Computed values

## TiN(111) capped by 1 ML O in the next-layer N positions, with one in three O bearing H, bis(tert-butylimido)bis(dimethylamido)molybdenum adsorbed, 1.62 nm² cell
rev-vdW-DF2//r²SCAN+rVV10 results
remark: not checked against measurements
molecular ΔE_ads (negative for binding): -1.19 eV

## a-SiO₂ slab with 4.1 surface OH per nm², bis(ethylcyclopentadienyl)ruthenium adsorbed on a full inhibitor layer of benzoic acid (bound by PhCOOH + OH* → C7H5O2* + H2O; 3.4 per nm²), less one molecule per cell,, 1.45 nm² cell
rev-vdW-DF2//r²SCAN+rVV10 results
remark: not checked against measurements; one patch of a glass that a learned potential made; the slab has a lower form
molecular ΔE_ads (negative for binding): -1.13 eV

## bare Cu(100), MoCl5 adsorbed, 1.01 nm² cell
rev-vdW-DF2//r²SCAN+rVV10 results
remark: this method missed its lab check on desorption
molecular ΔE_ads (negative for binding): -3.18 eV

## pristine Ru(0001), RuO4 adsorbed on a full inhibitor layer of ethanol (bound by EtOH → C2H5O* + ½ H2; 5.7 per nm²), 1.57 nm² cell
rev-vdW-DF2//r²SCAN+rVV10 results
remark: not checked against measurements; the adsorbed precursor is ionized, so this holds only at about one per cell
molecular ΔE_ads (negative for binding): -0.93 eV

## a-HfO₂ slab with 6.7 surface OH per nm², H2O adsorbed on a full inhibitor layer of 1,2,4-triazole (bound by triazole + OH* → C2H2N3* + H2O; 4.2 per nm²), 1.19 nm² cell
optB88-vdW//r²SCAN+rVV10 results
remark: r2SCAN+rVV10 missed its lab check on layers' densities and losses; one patch of a glass that a learned potential made
molecular ΔE_ads (negative for binding): -0.92 eV

## pristine W(110), HfCl4 adsorbed on a full inhibitor layer of (tert-butyl)(dimethylamino)dimethylsilane (bound by SiMe2(tBu)(NMe2) → SiC8H20N* + ½ H2; 2.0 per nm²), less one molecule per cell,, 1.48 nm² cell
optB88-vdW//r²SCAN+rVV10 results
remark: not checked against measurements
molecular ΔE_ads (negative for binding): -3.09 eV

## amorphous Si3N4 with 4.3 NH2 and 4.3 NH per nm², bis(ethylcyclopentadienyl)ruthenium adsorbed on a full inhibitor layer of phenol (bound by phenol → C6H5O* + H*; 1.7 per nm²), 1.16 nm² cell
r²SCAN+rVV10 results
remark: not checked against measurements; one patch of a glass that a learned potential made; the slab has a lower form
molecular ΔE_ads (negative for binding): -1.07 eV

## non-crystalline Al₂O₃ with an areal fluorine density of 7.2 atoms nm⁻², tricarbonyl(2,3-dimethylbutadiene)ruthenium adsorbed, 1.11 nm² cell
rev-vdW-DF2//r²SCAN+rVV10 results
remark: not checked against measurements; one patch of a glass that a learned potential made; the slab has a lower form
molecular ΔE_ads (negative for binding): -1.07 eV

## Ge(100)-(2×1):H with one H per dimer atom, MoF6 adsorbed, 1.28 nm² cell
HSE06-D3(BJ)//r²SCAN+rVV10 results
remark: not checked against measurements; an electron probably moves on adsorption; its electronic state is in doubt
molecular ΔE_ads (negative for binding): -0.68 eV

## Si0.5Ge0.5(100), with OH on each dimer's Si and H on its Ge, on alternate sides of the row, MoO2Cl2 adsorbed on a full inhibitor layer of (dimethylamino)trimethylsilane (bound by SiMe3(NMe2) + H* → SiC3H9* + C2H7N; 3.3 per nm²), 1.22 nm² cell
r²SCAN+rVV10 results
remark: not checked against measurements; one random arrangement of the alloy
molecular ΔE_ads (negative for binding): -0.43 eV

## amorphous MoO3 with 4.1 OH per nm² (a model of molybdenum's native oxide), carrying the product of O-H* + Ru(EtCp)(NC4H4) → O-Ru(EtCp)* + pyrrole, H2 adsorbed, 1.46 nm² cell
r²SCAN+rVV10 results
remark: not checked against measurements; one patch of a glass that a learned potential made; the precursor's own reaction is doubtful
molecular ΔE_ads (negative for binding): -0.09 eV